Simulation summary

PET-OMAD-S (machine-learned potential) run on ordered Hg0.25Mg0.75S0.75Se0.25 (space group R3m, #160) finished: lowest optical phonon at the zone centre (negative if imaginary) = 26.19 cm⁻¹
r2SCAN+D3(BJ)-ATM run on Li6OTe2 (space group P-3m1) finished: hole mass (harmonic mean over directions) = 0.467 m_e
DFT-PBEsol run on BiSeO (space group I4/mmm, #139), +2% uniaxial strain along [001] (remark: without LO-TO splitting) finished: highest zone-center phonon = 387 cm⁻¹
DFT-PBEsol run on ordered MgSe0.125Te0.875 (space group P3m1, #156) finished: lowest optical phonon at the zone centre (negative if imaginary) = 17.31 cm⁻¹
DFT (LDA) run on Pd2CuAl (space group P4/mmm) finished: volume = 13.0 Å³ per atom
LAK run on Pb3P4 (space group P-43m, #215) finished: calculated band gap = 0.41 eV
B1WC run on Na3BrF2 (space group P-3m1) finished: calculated smallest direct gap = 3.869 eV
PET-MAD-S 1.6 (machine-learned potential) run on BaGeF6 (space group R-3, #148) finished: formation energy = -3.34 eV per atom